DFT results

Crystal & Symmetry & Method & Computed smallest direct band-gap energy E$_g$,dir [eV] & Computed fundamental gap including spin–orbit effects [eV] \\
\hline
tetragonal Cs$_2$HgF$_4$ & I4/mmm, no. 139 & HSE06 & 5.30 & 3.61 \\